DFT results

Calculations on manganese aluminum germanide (MnAl2Ge) (Cmcm, #63) with r2SCAN meta-GGA (remark: doubtful: it includes the strain energy of another functional's geometry) yield an E_f of -0.07 eV/atom. With HSE06 hybrid DFT, we obtain for neutral hydrogen at an interstitial site (H_i) in Y4N2STe2 (C2/m, #12) (supercell size: 27 atoms) (remark: doubtful) a total spin moment per cell of 0.000 μ_B and a largest atomic spin magnetic moment of 0.000 μ_B. Calculations on the (100) facet of sodium cobalt fluoride (NaCoF3) (Pnma, #62) (11.2 Å thick layer) with HISS (remark: not the ground state) yield a magnetic moment of 0.60 μ_B/atom. Calculations on the (010) facet of ordered In0.5Al0.5Se (P-1, #2) (20.2 Å thick layer) with r2SCAN meta-GGA yield a calculated lowest direct band-gap energy E_dir of 1.800 eV. Calculations on a free-standing 2D crystal of ZnSnSSe (P3m1, #156) (2L) with TASK (remark: doubtful) yield a VBM depth below vacuum of 5.13 eV. With rVV10, we obtain for a neutral selenium-site vacancy (V_Se) (site 3 of 4) in ordered In0.75Ga0.25Se (R3m, #160) (relative to the pure elements, supercell of 32 atoms) a formation energy E_f of 2.49 eV. With HSE06 hybrid DFT, we obtain for ScAuIn5 intermetallic (P4/mmm, #123) a N(E) within ~0.4 eV of E_F of 0.375 states/eV per atom. With DFT (PBEsol), we obtain for a neutral copper-site vacancy (V_Cu) (site 7 of 7) in Cu14AlSn intermetallic (Amm2, #38) (supercell size: 48 atoms) a N(E) within ~0.4 eV of E_F of 0.308 states/eV per atom. Calculations on the (010) facet of ordered In0.25Al0.75Sb (Cm, #8) (6.6 Å thick layer) with HSE06 hybrid DFT yield a surface energy of 0.59 J m⁻². With vdW-DF3-opt1, we obtain for the (10-10) facet of Ta2Ni3Zn intermetallic (P63/mmc, #194) (12.6 Å thick layer) an electron work function of 4.60 eV. Calculations on the (111) surface of Ti3Te (Pm-3m) (11.8 Å film) with DFT (PBEsol) yield a surface energy of 1.33 J m⁻². With r2SCAN meta-GGA, we obtain for a neutral arsenic antisite on the phosphorus site (As_P) (site 1 of 3) in ordered NbAs0.25P0.75 (Pc, #7) (supercell size: 32 atoms) an avg. 1NN radial relaxation around the defect (+ outward, − inward) of 0.041 Å and a greatest distance moved by any host atom of 0.045 Å. Calculations on Cu2ZnGeTe3Se (Cm) with r2SCAN meta-GGA yield a calculated density of 5.850 g/cm^3, a mean distance to the closest neighbouring atom of 2.480 Å, a lattice constant a of 8.351 Å, a cell parameter along the b axis of 8.394 Å, a c-axis length of 7.199 Å and a ∠(a, c) of the conventional cell of 125.1 degrees. With r2SCAN meta-GGA, we obtain for a neutral sulfur antisite on the selenium site (S_Se) in AcCsSSe (R3m, #160) (supercell size: 28 atoms) an avg. 1NN radial relaxation around the defect (+ outward, − inward) of -0.038 Å and a greatest distance moved by any host atom of 0.073 Å. Calculations on a neutral cobalt antisite on the rhodium site (Co_Rh) in TaRhCoZn intermetallic (I-4m2, #119) (relative to the pure elements, supercell of 32 atoms) with r2SCAN meta-GGA yield a formation energy E_f of 1.00 eV. Calculations on TaIrCuNi3 intermetallic (R3m, #160) with r2SCAN meta-GGA yield a N(E) within ~0.4 eV of E_F of 0.892 states/eV per atom and a ΔE_mix vs. F-43m TaIrCu4 and F-43m TaIrNi4 of 13.70 meV/atom. With r²SCAN+D3(BJ)-ATM, we obtain for iodine replacing sulfur (I_S) (site 2 of 3) in γ-lithium thiophosphate (substitution level 1/16) a total spin moment per cell of 1 μ_B and a largest atomic spin magnetic moment of 0.264 μ_B. With LAK, we obtain for a neutral phosphorus antisite on the antimony site (P_Sb) in AlInPSb (P3m1, #156) (relative to the pure elements, supercell of 36 atoms) (remark: doubtful: it includes the strain energy of another functional's geometry) a formation energy E_f of -1.26 eV. With DFT-LDA, we obtain for Pb6S2SeTe3 (C2/m, #12) (remark: doubtful) a m_h* (harmonic average over directions) of 0.117 m0. Calculations on Cd6Zn3MgS2Te8 (P1, #1) with DFT (PBEsol) (remark: doubtful: it relaxed to a cell whose proportions differ from the given one's by over 8%) yield an E_f of -0.47 eV/atom. Calculations on a neutral hafnium-site vacancy (V_Hf) in HfNi2ZnAl4 intermetallic (I4/mmm, #139) (supercell size: 32 atoms) with DFT (PBEsol) yield a N(E) within ~0.4 eV of E_F of 0.401 states/eV per atom. With r2SCAN meta-GGA, we obtain for La7Zr intermetallic (Fm-3m, #225) a lattice constant a of 10.32 Å. With DFT (PBEsol), we obtain for manganese ruthenium bismuth phosphide (MnRuBi2P2) (Pm, #6) (remark: doubtful: it relaxed to a cell whose proportions differ from the given one's by over 8%) a magnetic moment of 0.13 μ_B/atom. Calculations on the (110) facet of Nb5Cr4Al intermetallic (P4/mmm, #123) (8.8 Å thick layer) with DFT (PBEsol) yield a N(E) within ~0.2 eV of E_F of 1.061 states/eV per atom.